Computed values

## intermetallic Mg3CuZn8 (R3m)
r²SCAN results
V/N: 15.3 Å³/atom

## intermetallic Zr2FeRh (P4/mmm)
r²SCAN results
number of 4d electrons per zirconium atom in filled states: 3.0
occupied Zr 4d band center relative to the Fermi level: -2.54 eV
number of 3d electrons per iron atom in filled states: 6.9
occupied Fe 3d band center relative to the Fermi level: -1.76 eV
number of 4d electrons per rhodium atom in filled states: 8.3
occupied Rh 4d band center relative to the Fermi level: -3.32 eV